Relaxed structures from a DFT study of B on Mg's site next to Li on Mg's site in MgO (Fm-3m)

They can include metastable forms and reference structures, such as a clean host or a free molecule. Learned potentials proposed many of the starting structures, and made any amorphous part.

A periodic cell (BLiMg78O80, charge -1, net moment 1 μB), relaxed in HSEsol:
160
Lattice="4.1752 8.3503 -8.3503 8.3503 8.3503 4.1752 8.3503 -8.3503 4.1752" pbc="T T T"
Mg 4.091 6.303 -6.28
O 6.224 6.267 -6.293
Mg 6.225 8.352 -6.289
Mg 8.354 10.439 -6.252
O 12.314 14.701 -4.275
O 8.388 2.051 -4.184
Mg 10.486 2.091 -4.186
Mg 4.164 4.188 -4.18
O 6.269 4.171 -4.181
Mg 8.351 4.167 -4.183
O 10.43 4.179 -4.179
Mg 6.247 6.266 -4.187
O 8.338 6.257 -4.184
Mg 10.433 6.26 -4.181
O 12.521 6.261 -4.175
O 6.261 8.346 -4.172
Mg 8.335 8.349 -4.184
O 10.435 8.333 -4.175
O 8.331 10.415 -4.178
Mg 10.429 10.389 -4.168
O 10.435 12.334 -4.175
Mg 12.438 12.535 -4.183
O 2.094 4.163 -4.144
O 4.194 6.258 -4.136
Mg 10.478 -0.084 -2.105
O 8.374 -0.006 -2.108
O 2.102 2.097 -2.084
Mg 4.181 2.093 -2.082
O 6.276 2.093 -2.085
Mg 8.367 2.063 -2.101
O 10.441 2.051 -2.12
Mg 12.525 2.05 -2.113
O 14.616 2.091 -2.091
O 4.193 4.18 -2.068
Mg 6.268 4.173 -2.089
O 8.353 4.166 -2.093
Mg 10.44 4.163 -2.094
O 12.515 4.173 -2.086
Mg 14.614 4.176 -2.074
O 6.274 6.262 -2.085
Mg 8.353 6.261 -2.101
O 10.432 6.258 -2.093
Mg 12.521 6.26 -2.093
O 14.589 6.266 -2.101
O 8.35 8.347 -2.092
O 12.524 8.349 -2.09
Mg 14.608 8.35 -2.081
Mg 10.44 8.352 -2.087
O 10.44 10.418 -2.072
Mg 12.511 10.449 -2.094
O 14.612 10.447 -2.09
Mg 16.698 10.437 -2.084
Mg 8.362 10.457 -2.103
Mg 14.588 12.542 -2.101
O 16.691 12.528 -2.091
Mg 10.436 12.596 -2.149
O 12.519 12.551 -2.107
O 12.523 -0.001 -2.038
Mg 16.704 6.274 -1.999
B 19.221 6.698 -0.37
O 18.874 8.143 -0.1
Mg 6.272 -2.088 -0.01
O 8.334 -2.086 0.028
O 2.133 0.003 -0.006
Mg 4.18 0.01 0
O 6.27 0.001 -0.008
Mg 8.364 -0.016 -0.007
O 10.435 0.015 0.04
Mg 12.521 -0.004 0.006
Li 0.088 0.091 -0.013
Mg 2.074 2.071 0.005
O 4.189 2.1 0.006
Mg 6.27 2.089 0.009
O 8.355 2.086 -0.005
Mg 10.441 2.07 -0.006
O 12.517 2.087 0.006
Mg 14.614 2.093 -0.005
Mg 4.189 4.181 0.026
O 6.276 4.21 0.038
Mg 8.35 4.168 0.003
O 10.431 4.17 -0.005
Mg 12.519 4.16 -0.003
O 14.585 4.157 -0.001
Mg 16.762 4.238 0.006
Mg 6.28 6.276 -0.034
O 8.349 6.262 -0.012
Mg 10.447 6.266 -0.012
O 12.508 6.261 0
Mg 14.562 6.254 0.009
O 16.507 6.262 0.001
O 10.45 8.35 -0.01
Mg 16.708 8.265 -0.009
Mg 8.37 8.376 -0.023
Mg 12.52 8.364 0.001
O 14.59 8.372 -0.004
Mg 14.617 10.433 -0.004
Mg 10.44 10.455 -0.008
O 12.531 10.453 -0.002
Mg 10.436 -2.093 0.055
Mg 8.414 6.315 2.035
Mg 16.769 6.261 2.026
O 8.375 8.379 1.996
Mg 6.268 -4.169 2.081
O 8.353 -4.17 2.091
Mg 10.446 -4.181 2.102
Mg 4.166 -2.082 2.08
O 6.254 -2.089 2.09
Mg 8.348 -2.09 2.094
O 10.45 -2.087 2.12
Mg 12.537 -2.088 2.1
O 4.174 -0.007 2.088
Mg 6.263 -0.007 2.08
O 8.352 -0.005 2.095
Mg 10.44 0.005 2.1
O 12.531 0.002 2.105
Mg 14.616 0.01 2.078
O 6.269 2.062 2.071
Mg 8.348 2.081 2.092
O 10.436 2.096 2.098
Mg 12.524 2.093 2.089
O 14.61 2.091 2.09
O 4.2 4.198 2.098
O 8.349 4.192 2.085
Mg 10.428 4.176 2.094
O 12.512 4.178 2.093
Mg 14.621 4.19 2.076
O 16.701 4.181 2.086
O 10.439 6.269 2.089
Mg 12.523 6.27 2.094
O 14.587 6.265 2.104
Mg 14.621 8.34 2.08
Mg 10.423 8.374 2.103
O 12.529 8.359 2.083
Mg 6.275 4.175 2.175
O 18.788 6.263 2.285
O 6.369 6.371 2.302
O 8.351 -6.217 4.169
Mg 8.359 -4.174 4.178
O 10.454 -4.168 4.186
Mg 10.449 -2.089 4.194
O 12.569 -2.08 4.22
Mg 8.356 -0.005 4.177
O 10.448 -0.001 4.183
Mg 12.527 0.003 4.186
O 14.615 0.001 4.166
O 8.367 2.064 4.174
Mg 10.426 2.099 4.179
O 12.52 2.098 4.18
Mg 14.621 2.11 4.16
O 16.699 2.105 4.162
O 10.396 4.218 4.17
Mg 12.518 4.187 4.174
O 14.608 4.176 4.175
Mg 16.716 4.188 4.168
Mg 10.438 6.314 4.168
O 12.522 6.263 4.178
Mg 14.665 0.068 6.21
O 12.543 0.004 6.262
O 14.616 2.096 6.262
Mg 16.722 2.078 6.276
